Task: estimate the GGA-PBE result for the ζ-Fe2N(001) surface (slab thickness = 4.7 Å).
Answer: magnetization M 1.17 μB per atom

Q: What does GGA-PBEsol give for Cd3Pb9SeS5Te6 (space group Cm, No. 8)?
A: The heat of formation is -0.42 eV/atom.

Task: estimate the HSE06 hybrid DFT result for KSbO3 (space group R-3).
Answer: calculated direct gap Eg,dir 4.406 eV

Q: What does HSE06@PBE give for Cs2FI (space group R-3m, No. 166)?
A: The calculated band gap is 4.50 eV.

Q: What does rVV10 give for a neutral W-on-Te antisite defect (site 6 of 8) in ordered W0.5Mo0.5Te2 (space group Pm, No. 6) (simulation box of 24 atoms)?
A: The mean outward displacement of first-shell atoms from the defect site is -0.156 Å and the greatest distance moved by any host atom is 0.253 Å.

Task: estimate the PW91 result for the beta-Si3N4(0001) surface (slab thickness = 7.3 Å).
Answer: ionisation energy 5.82 eV

Q: What does GGA-PBEsol give for the (11-20) surface of TaPbSe2 (space group P-6m2) (5.1 Å film)?
A: The vacuum work function is 4.47 eV.

Q: What does GGA-PBEsol give for a neutral C vacancy defect (site 1 of 3) in ordered Ta0.8Nb0.2C (space group R-3m, No. 166) (simulation box of 40 atoms)?
A: The DOS within ~0.4 eV of EF is 0.338 states/eV per atom.